{"formula": "K4TeO5", "sg": "I4, No. 79", "xc": "at 0 K, r2SCAN", "maximum r_ij^S [pm/V]": 0.65, "max. n³r^S/ε (ε parallel to the field) [pm/V]": 0.41, "clamped (n³r)_max [pm/V]": 2.8}
{"formula": "Ba2ZrSi2O8", "sg": "P-3, No. 147", "xc": "at 0 K, the Pockels tensor", "maximum r_ij^S [pm/V]": 0.00, "max. n³r^S/ε (ε parallel to the field) [pm/V]": 0.00, "clamped (n³r)_max [pm/V]": 0.0}
{"formula": "NaVWO6", "sg": "P1", "xc": "at 0 K, r2SCAN", "maximum r_ij^S [pm/V]": 71.97, "clamped (n³r)_max [pm/V]": 907.7, "max. n³r^S/ε (ε parallel to the field) [pm/V]": 22.45}
{"formula": "betaII-Li2ZnSiO4", "xc": "at 0 K, r2SCAN", "maximum r_ij^S [pm/V]": 1.31, "max. n³r^S/ε (ε parallel to the field) [pm/V]": 0.96, "clamped (n³r)_max [pm/V]": 6.5}
{"formula": "KCaRhH6", "sg": "F-43m, No. 216", "xc": "at 0 K, LDA", "maximum r_ij^S [pm/V]": 6.86, "largest product of refractive index cubed and clamped Pockels coefficient [pm/V]": 57.7, "max. n³r^S/ε (ε parallel to the field) [pm/V]": 5.71}
{"formula": "BaCaZr2O6", "sg": "R3, No. 146", "xc": "at 0 K, LDA", "maximum r_ij^S [pm/V]": 7.05, "largest product of refractive index cubed and clamped Pockels coefficient [pm/V]": 71.3, "max. n³r^S/ε (ε parallel to the field) [pm/V]": 2.44}
{"formula": "Na2Ta2O5F2", "sg": "Cm, No. 8", "xc": "at 0 K, r2SCAN", "maximum r_ij^S [pm/V]": 16.69, "clamped (n³r)_max [pm/V]": 130.6, "max. n³r^S/ε (ε parallel to the field) [pm/V]": 2.70}
{"formula": "TaSbO4", "sg": "Pna2_1, No. 33", "xc": "at 0 K, r2SCAN", "maximum r_ij^S [pm/V]": 20.26, "clamped (n³r)_max [pm/V]": 264.1, "max. n³r^S/ε (ε parallel to the field) [pm/V]": 2.61}
{"formula": "CsTaTeO6", "sg": "P312, No. 149", "xc": "at 0 K, r2SCAN", "maximum r_ij^S [pm/V]": 3.92, "max. n³r^S/ε (ε parallel to the field) [pm/V]": 2.47, "clamped (n³r)_max [pm/V]": 25.1}
{"formula": "Ag3VS4", "sg": "P-43m", "xc": "at 0 K, r2SCAN", "maximum r_ij^S [pm/V]": 0.33, "largest product of refractive index cubed and clamped Pockels coefficient [pm/V]": 4.0, "max. n³r^S/ε (ε parallel to the field) [pm/V]": 0.69}
{"formula": "KLaZr2O6", "sg": "Cm", "xc": "at 0 K, r2SCAN", "maximum r_ij^S [pm/V]": 10.59, "clamped (n³r)_max [pm/V]": 99.8, "max. n³r^S/ε (ε parallel to the field) [pm/V]": 3.69}
{"formula": "K3Ca2SbO6", "sg": "C2/m, No. 12", "xc": "at 0 K, the Pockels tensor", "maximum r_ij^S [pm/V]": 0.00, "max. n³r^S/ε (ε parallel to the field) [pm/V]": 0.00, "clamped (n³r)_max [pm/V]": 0.0}
{"formula": "LiBeB3N4", "sg": "R3m", "xc": "at 0 K, PBE", "maximum r_ij^S [pm/V]": 4.46, "largest product of refractive index cubed and clamped Pockels coefficient [pm/V]": 35.2, "max. n³r^S/ε (ε parallel to the field) [pm/V]": 5.84}
{"formula": "Na2Ca3Al2F14", "sg": "I2_13, No. 199", "xc": "at 0 K, r2SCAN", "maximum r_ij^S [pm/V]": 0.33, "largest product of refractive index cubed and clamped Pockels coefficient [pm/V]": 0.90, "maximum clamped electro-optic figure of merit n³r/ε (ε along the field) [pm/V]": 0.13}
{"formula": "NaBiTi2O6", "sg": "P4mm", "xc": "at 0 K, r2SCAN", "maximum r_ij^S [pm/V]": 23.13, "largest product of refractive index cubed and clamped Pockels coefficient [pm/V]": 250.6, "maximum clamped electro-optic figure of merit n³r/ε (ε along the field) [pm/V]": 10.76}
{"formula": "CsRbW2O6F2", "sg": "P1, No. 1", "xc": "at 0 K, r2SCAN", "maximum r_ij^S [pm/V]": 71.91, "clamped (n³r)_max [pm/V]": 576.0, "max. n³r^S/ε (ε parallel to the field) [pm/V]": 18.97}